Computed values

Hf0.5Zr0.5O2 (polar orthorhombic, No. 29) doped with La and P on 3.12% and 3.12% of the cation sites respectively, fully relaxed, single Hf15Zr15LaPO64 SQS by r2SCAN+rVV10 → average clamped static dielectric constant 23.9, static relative permittivity ε_r along the long axis a at constant strain 20.5, low-frequency dielectric constant along [010], clamped cell 25.6, ε_c at fixed strain (static, polar axis) 25.7
monoclinic (P21/c) Hf0.5Zr0.5O2 with S on 1.56% of the anion sites, fully relaxed, single Hf16Zr16O63S SQS by PBEsol → average clamped static dielectric constant 20.2, lowest principal low-frequency permittivity at constant strain, electronic plus ionic 16.5, ε_2^S (static, ε_1^S ≤ ε_2^S ≤ ε_3^S, principal values) 21.0, largest principal static dielectric constant at fixed strain 23.2
polar orthorhombic (Pca21) HfO2 with Eu on 18.8% of the cation sites and compensating vacancies on 4.69% of the O sites, stress-free, one quasi-random Hf26Eu6O61 cell by r²SCAN (remark: the polar phase is strongly distorted; a more distorted form of the stress-free polar phase is lower) → average clamped static dielectric constant 30.1, static relative permittivity ε_r along the long axis a at constant strain 24.6, low-frequency dielectric constant along [010], clamped cell 27.8, ε_c at fixed strain (static, polar axis) 37.9
Mg-doped m-Hf0.75Zr0.25O2 (P21/c), 6.25 cat% Mg, with 3.12% compensating O vacancies, fully relaxed, single Hf23Zr7Mg2O62 SQS by PBEsol → average clamped static dielectric constant 17.9, lowest principal low-frequency permittivity at constant strain, electronic plus ionic 15.5, ε_2^S (static, ε_1^S ≤ ε_2^S ≤ ε_3^S, principal values) 18.6, largest principal static dielectric constant at fixed strain 19.7
Pca2₁ ZrO2 with 6.25% La on cation sites and 3.12% Cl on anion sites, fully relaxed, single Zr30La2O62Cl2 SQS by HSE06 → average clamped static dielectric constant 26.4, static relative permittivity ε_r along the long axis a at constant strain 22.5, low-frequency dielectric constant along [010], clamped cell 28.3, ε_c at fixed strain (static, polar axis) 28.5
tetragonal P42/nmc HfO2 with Tm substituting 6.25% of the cation sites and charge-compensating vacancies on 1.56% of the O sites, fully relaxed, single Hf30Tm2O63 SQS by r²SCAN (remark: the same calculation in r2SCAN+rVV10 missed its lab check; the tetragonal cell is distorted, and is tetragonal only on average; linear only in small fields; functionals disagree widely) → average clamped static dielectric constant 38.7, lowest principal low-frequency permittivity at constant strain, electronic plus ionic 20.3, ε_2^S (static, ε_1^S ≤ ε_2^S ≤ ε_3^S, principal values) 39.3, largest principal static dielectric constant at fixed strain 56.6
tetragonal (P42/nmc) HfO2 with Mg on 3.12% of the cation sites and Mo on 3.12% of the cation sites, stress-free, one quasi-random Hf30MgMoO64 cell by r2SCAN+rVV10 (remark: this method missed its lab check; the cell is held, and may deform if free) → average clamped static dielectric constant 54.8, lowest principal low-frequency permittivity at constant strain, electronic plus ionic 18.5, ε_2^S (static, ε_1^S ≤ ε_2^S ≤ ε_3^S, principal values) 60.0, largest principal static dielectric constant at fixed strain 85.7
perovskite BaZrO3 supercell of 8 formula units with 1 Zr replaced by Sc and another 1 by Ta, lowest-energy arrangement found, stress-free, space group P4/mmm, pseudocubic axes with a ≤ b ≤ c, single domain at 0 K, clamped strain by r2SCAN+rVV10 with PBEsol's Born charges and ε∞ (remark: this method missed its lab check; its symmetry isn't settled) → isotropic average of the static dielectric tensor 51.6, a-axis static dielectric constant 54.0, total (electronic + ionic) dielectric constant along b 54.0, c-axis static dielectric constant 46.7
P42/nmc-phase Hf0.5Zr0.5O2 whose cation sites are 6.25% Al and whose anion sites are 3.12% H, fully relaxed, single Hf15Zr15Al2O62H2 SQS by r2SCAN+rVV10 (remark: this method missed its lab check; the tetragonal cell is distorted, and is tetragonal only on average; the cell is held, and may deform if free; linear only in small fields; functionals disagree widely) → average clamped static dielectric constant 42.9, lowest principal low-frequency permittivity at constant strain, electronic plus ionic 17.7, ε_2^S (static, ε_1^S ≤ ε_2^S ≤ ε_3^S, principal values) 33.3, largest principal static dielectric constant at fixed strain 77.8
rocksalt-structured MgO/ZnO superlattice with (001) interfaces, 2 and 1 cation planes in alternation, σ = 0 cell, space group I4/mmm, pc a ≤ b, monodomain, clamped, 0 K by LDA (remark: not checked against measurements; r2SCAN+rVV10 misses the rise in permittivity seen in real (Be,Mg)O films) → isotropic average of the static dielectric tensor 12.9, out-of-plane static dielectric constant 12.3, a-axis static dielectric constant 13.2, total (electronic + ionic) dielectric constant along b 13.2, c-axis static dielectric constant 12.3
perovskite BaTiO3 with 1 K for Ba and 1 Nb for Ti per 8 formula units, single SQS realization, stress-free, space group Cm, pseudocubic a ≤ b ≤ c, single-domain, 0 K, fixed-strain (clamped) response by r2SCAN+rVV10 with PBEsol's Born charges and ε∞ (remark: this method missed its lab check; the cell is polar, so this may be a frozen ferroelectric's response) → isotropic average of the static dielectric tensor 60.5, a-axis static dielectric constant 65.7, total (electronic + ionic) dielectric constant along b 65.7, c-axis static dielectric constant 50.2
Ho-doped m-ZrO2 (P21/c), 6.25 cat% Ho, with 1.56% compensating O vacancies, fully relaxed, single Zr30Ho2O63 SQS by PBEsol → average clamped static dielectric constant 20.2, lowest principal low-frequency permittivity at constant strain, electronic plus ionic 17.0, ε_2^S (static, ε_1^S ≤ ε_2^S ≤ ε_3^S, principal values) 20.8, largest principal static dielectric constant at fixed strain 22.7